DFT results

Formula	Space group	Method	Result
Sc<sub>2</sub>ZrCd<sub>2</sub>B<sub>4</sub>	#164	r2SCAN	density 5.88 g/cm³; energy above competing phases 47 meV/atom; cohesive energy 5.22 eV/atom; states at Fermi level 0.51 per eV per atom
Ba<sub>7</sub>Ca<sub>16</sub>BeBr<sub>48</sub>	#157	r2SCAN0	density 3.43 g/cm³; energy above competing phases 41 meV/atom
PbYO<sub>2</sub>	#166	r2SCAN	density 7.45 g/cm³; energy above competing phases 120 meV/atom; cohesive energy 5.77 eV/atom; states at Fermi level 0.12 per eV per atom
Ag<sub>2</sub>CuAl<sub>2</sub>V<sub>3</sub>O<sub>12</sub>	#15	r2SCAN+rVV10	density 4.84 g/cm³; energy above competing phases 33 meV/atom; cohesive energy 5.60 eV/atom
LiMgMnIn<sub>13</sub>GaAs<sub>16</sub>	#1	r2SCAN+rVV10	density 5.36 g/cm³; energy above competing phases 45 meV/atom; cohesive energy 3.20 eV/atom; states at Fermi level 0.11 per eV per atom
Mo3N4	P63mc	r2SCAN	density 7.49 g/cm³; energy above competing phases 317 meV/atom; cohesive energy 5.39 eV/atom; states at Fermi level 0.46 per eV per atom
Ruddlesden-Popper Ba<sub>2</sub>ZrS<sub>4</sub>	-	vdW-DF3-opt2	density 4.27 g/cm³; energy above competing phases 1 meV/atom
LiScHf<sub>2</sub>S<sub>6</sub>	#162	r2SCAN	density 4.61 g/cm³; energy above competing phases 21 meV/atom; cohesive energy 5.48 eV/atom
NiPd<sub>2</sub>GaSi<sub>2</sub>	#62	r2SCAN	density 7.80 g/cm³; cohesive energy 4.67 eV/atom; states at Fermi level 0.219 per eV per atom
La<sub>2</sub>Ni<sub>2</sub>Cu	#63	r2SCAN	density 7.22 g/cm³; energy above competing phases 3 meV/atom; cohesive energy 4.46 eV/atom; states at Fermi level 0.61 per eV per atom
KSr<sub>4</sub>P<sub>2</sub>I<sub>3</sub>	#164	r2SCAN	density 3.80 g/cm³; energy above competing phases 13 meV/atom; cohesive energy 3.53 eV/atom
GdAg<sub>4</sub>Ir<sub>3</sub>(SO<sub>4</sub>)<sub>8</sub>	#12	HSEsol	density 5.13 g/cm³; energy above competing phases 18 meV/atom